S4 Se2 Ta1 V2 [P3m1, no. 156]
functional: r2SCAN+rVV10
density: 5.29 g/cm³

Ge2 Pa1 Rb3 Te6 [C2/m, no. 12]
functional: r2SCAN+rVV10
electrons per atom (filled shells, Rb 4p): 6.0
band centre from the valence band top (filled shells, Rb 4p): -11.35 eV
electrons per atom (filled shells, Pa 6d): 2.9
electrons per atom (filled shells, Pa 5f): 1.6
band centre from the valence band top (filled shells, Pa 5f): -0.83 eV
electrons per atom (filled shells, Ge 4s): 1.9

KLaI4 [P2/m]
functional: r2SCAN+rVV10
volume: 47.1 Å³/atom

Sn1 V3 [Pm3̄n, no. 223]
functional: r²SCAN
electrons per atom (filled shells, V 3d): 4.0
band centre from the Fermi level (filled shells, V 3d): -1.63 eV
electrons per atom (filled shells, Sn 5s): 1.3
band centre from the Fermi level (filled shells, Sn 5s): -8.69 eV
electrons per atom (filled shells, Sn 5p): 3.3
band centre from the Fermi level (filled shells, Sn 5p): -3.52 eV